Computed values

Q: What does DFT (LDA) give for InGaAlN3 (Cm, #8) (remark: doubtful)?
A: The direction-averaged hole mass m_h (harmonic mean) is 0.429 m_0.

Task: estimate the DFT (LDA) result for CaTlAlS4 (Cmcm, #63) (remark: doubtful).
Answer: direction-averaged hole mass m_h (harmonic mean) 1.407 m_0

Task: estimate the DFT-PBEsol result for Ba2Ca2SiGeTe8 (Pm, #6) (remark: doubtful: the gap is so narrow that the bands may be inverted).
Answer: direction-averaged hole mass m_h (harmonic mean) 0.338 m_0

Q: What does M11-L give for RbRhS2 (R-3m, #166)?
A: The direction-averaged hole mass m_h (harmonic mean) is 1.289 m_0.

Q: What does LMBJ give for KBeP (P6_3/mmc, #194)?
A: The direction-averaged hole mass m_h (harmonic mean) is 0.518 m_0.

Task: estimate the OFR2 result for Hg2SiGeP4 (I-4, #82).
Answer: direction-averaged hole mass m_h (harmonic mean) 0.155 m_0

Task: estimate the DFT (LDA) result for Ga4B3P7 (R3m, #160).
Answer: direction-averaged hole mass m_h (harmonic mean) 0.245 m_0

Task: estimate the MS-B86bl result for SrGe2Se3 (P-3m1, #164).
Answer: direction-averaged hole mass m_h (harmonic mean) 0.361 m_0

Q: What does DFT-r2SCAN give for NaLiSeO4 (I-4) (remark: doubtful)?
A: The direction-averaged hole mass m_h (harmonic mean) is 7.395 m_0.

Task: estimate the r2SCAN+D4 result for Ag2CdSiS4 (Pmn2_1, #31).
Answer: direction-averaged hole mass m_h (harmonic mean) 0.892 m_0

Task: estimate the mTASK result for YInSSe (R3m).
Answer: direction-averaged hole mass m_h (harmonic mean) 0.310 m_0

Q: What does DFT (LDA) give for Ba4SbTe2Cl (I4/mmm, #139)?
A: The direction-averaged hole mass m_h (harmonic mean) is 0.298 m_0.

Task: estimate the BLYP result for Rb4NaH5 (R-3m, #166) (remark: doubtful).
Answer: direction-averaged hole mass m_h (harmonic mean) 1.807 m_0

Task: estimate the DFT-r2SCAN result for Ba3SrSSe3 (Pmmm, #47).
Answer: direction-averaged hole mass m_h (harmonic mean) 0.551 m_0, frequency of the highest optical mode at Γ in the computed cell 192.4 cm^-1 and energy of mixing ΔE_mix (reference states: Ba4SSe3 and Sr4SSe3, both in space group Pmmm) 10.82 meV/atom

Q: What does GAM give for Cd2Mg3ZnS6 (Cm, #8)?
A: The direction-averaged hole mass m_h (harmonic mean) is 0.681 m_0.

Task: estimate the DFT-PBEsol result for Sr3CaBr8 (I4/mmm, #139) (remark: doubtful).
Answer: direction-averaged hole mass m_h (harmonic mean) 0.759 m_0

Task: estimate the DFT-PBEsol result for TlCu2NbS4 (Ama2, #40).
Answer: direction-averaged hole mass m_h (harmonic mean) 1.050 m_0 and frequency of the highest optical mode at Γ in the computed cell 440.7 cm^-1

Q: What does DFT-r2SCAN give for BiGaO2S (P4mm, #99)?
A: The direction-averaged hole mass m_h (harmonic mean) is 0.733 m_0.

Task: estimate the r2SCAN+rVV10 result for krypton dichloride (P4_2/mnm, #136) (remark: doubtful).
Answer: direction-averaged hole mass m_h (harmonic mean) 7.744 m_0

Task: estimate the DFT-r2SCAN result for Sr2BiTaO6 (R-3, #148).
Answer: direction-averaged hole mass m_h (harmonic mean) 0.475 m_0 and frequency of the highest optical mode at Γ in the computed cell 768.8 cm^-1

Task: estimate the DFT-r2SCAN result for Cd2Zn2SeTe3 (P3m1, #156).
Answer: direction-averaged hole mass m_h (harmonic mean) 0.249 m_0

Task: estimate the SOGGA result for Ga4S4TeSe (Imm2, #44) (remark: doubtful).
Answer: direction-averaged hole mass m_h (harmonic mean) 1.906 m_0

Q: What does DFT-PBEsol give for Al5As2Sb3 (Imm2)?
A: The direction-averaged hole mass m_h (harmonic mean) is 0.298 m_0, the Hill-averaged shear modulus G_H is 32.45 GPa, the aggregate Young's modulus Y (VRH) is 82.41 GPa, the VRH Poisson's ratio is 0.270 and the Vickers hardness (empirical model) is 4.900 GPa.

Task: estimate the DFT (LDA) result for Sc2In2AlN5 (R3m, #160).
Answer: direction-averaged hole mass m_h (harmonic mean) 0.676 m_0